First-principles data

[r²SCAN + T-matrix and Boltzmann transport] alpha-gallium(III) oxide, F interstitial, charge -1, no free-carrier scattering, averaged over directions (remark: this method missed its lab check on dopants that give free carriers; the defect's scattering is probably a little low): defect density threshold for 10% suppression of κph at T = 300 K = 1.5e+20 per cm³
[r²SCAN + T-matrix and Boltzmann transport] wurtzite zinc(II) oxide [P6₃mc, no. 186], Mo substituting for Zn, charge +3, 1 unpaired electron, no free-carrier scattering, averaged over directions (remark: this method missed its lab check on dopants that give free carriers; the defect's scattering is probably a little low; leaves out scattering by the defect's spin or reorientation): defect density threshold for 10% suppression of κph at T = 300 K = 4.9e+18 per cm³, defect density threshold for 50% suppression of κph at T = 300 K = 8.1e+19 per cm³
[HSE06 (partly with r²SCAN force constants) + T-matrix and Boltzmann transport] m-hafnia, P substituting for O, threefold O site, charge +1, P relaxed off the site, like an interstitial beside a vacancy, no free-carrier scattering, averaged over directions (remark: the same calculation in r2SCAN missed its lab check on dopants that give free carriers; the defect's scattering is probably a little low; the host's anharmonic force constants fit less well than usual): defect density threshold for 10% suppression of κph at T = 300 K = 3.4e+19 per cm³, defect density threshold for 50% suppression of κph at T = 300 K = 5.2e+20 per cm³
[PBEsol (partly with r²SCAN force constants) + T-matrix and Boltzmann transport] zinc-blende boron phosphide [F4̄3m, no. 216], La substituting for B, charge +1, 1 unpaired electron, La relaxed off the site, no free-carrier scattering (remark: the same calculation in r2SCAN missed its lab check on dopants that give free carriers; leaves out scattering by the defect's spin or reorientation; rough, as its electronic state depends on the k-points; sensitive to a small gap between the defect's levels): defect density threshold for 10% suppression of κph at T = 300 K = 8.9e+17 per cm³, defect density threshold for 50% suppression of κph at T = 300 K = 1.4e+19 per cm³
[HSE06 (partly with r²SCAN force constants) + T-matrix and Boltzmann transport] α-aluminum oxide [R3̄c, no. 167], C interstitial, charge -2, no free-carrier scattering, averaged over directions (remark: the same calculation in r2SCAN missed its lab check on dopants that give free carriers; the defect's scattering is probably a little low): defect density threshold for 10% suppression of κph at T = 300 K = 2.2e+19 per cm³, defect density threshold for 50% suppression of κph at T = 300 K = 3.2e+20 per cm³
[PBEsol (partly with r²SCAN force constants) + T-matrix and Boltzmann transport] zinc-blende GaSb [F-43m], O on Sb's site, charge -1, O relaxed off the site, no free-carrier scattering (remark: the same calculation in r2SCAN missed its lab check on dopants that give free carriers; the defect's scattering is probably a little low; from a small supercell, whose images affect the defect strongly; the host's gap nearly or wholly closes in this functional; sensitive to a small gap between the defect's levels): defect density threshold for 10% suppression of κph at T = 300 K = 1.8e+18 per cm³, defect density threshold for 50% suppression of κph at T = 300 K = 3.2e+19 per cm³
[r²SCAN + T-matrix and Boltzmann transport] zinc-blende InP [F-43m], C on In's site, charge -1, C relaxed off the site, no free-carrier scattering (remark: this method missed its lab check on dopants that give free carriers; the defect's scattering is probably a little low; rough, as its electronic state depends on the k-points): defect density threshold for 10% suppression of κph at T = 300 K = 1.8e+18 per cm³, defect density threshold for 50% suppression of κph at T = 300 K = 2.6e+19 per cm³